First-principles data

Ca3AlN3 (Cmcm) was studied in DFT (r2SCAN), where its energy above hull equals 97 meV/atom, its cohesive energy equals 4.57 eV/atom and its density equals 2.86 g/cm³. Experimentally, Ca3AlN3 (monoclinic, P21/c) has a density of 2.993 g/cm³ (single crystal, calculated from X-ray cell). Ba2LaO6U (I4/m) was studied in r2SCAN+U, where its quadrupole coupling size (La) equals 8.43 MHz and its highest NQR line (La) equals 1.81 MHz. Y5MgAu6 (Immm) was studied in DFT (r2SCAN), where its resistivity times mean free path along worst axis equals 17.9 ×10⁻¹⁶ Ω m². Within r2SCAN+rVV10, C12H12HgN6O8 (P-1) is found to have a nearest neighbours (N–H) of 1.02 Å, a nearest neighbours (C–H) of 1.08 Å, a nearest neighbours (C–O) of 1.24 Å, a nearest neighbours (O–N) of 1.25 Å, a nearest neighbours (C–N) of 1.32 Å and a nearest neighbours (Hg–N) of 2.22 Å.